Simulation summary

Formula	Symmetry	Functional	Interband part of Im ε(ω) at a photon energy of 0.5 eV	Interband part of Im ε(ω) at a photon energy of 0.75 eV	Interband part of Im ε(ω) at a photon energy of 1 eV	Interband part of Im ε(ω) at a photon energy of 1.25 eV	Interband part of Im ε(ω) at a photon energy of 1.5 eV	Interband part of Im ε(ω) at a photon energy of 2 eV
In2Pt2Zn	Immm	DFT-r2SCAN	39	26	25	15	10	7.8